DFT results

Calculations on rearranged NH2/NH-terminated amorphous Si3N4 after adsorption of 3.4 HCl/nm² (in-plane supercell area: 1.16 nm2) with r2SCAN+rVV10 (remark: a rebuilt layer, which a real surface needn't reach; from a provisional projection; one patch of a glass that a learned potential made) yield a mean ICOHP of the intact back bonds to N before the modification (surface Si bonded to 1 Cl of the added atoms) of -7.98 eV and a mean ICOHP of the intact back bonds to N after the modification (surface Si bonded to 1 Cl of the added atoms) of -8.26 eV.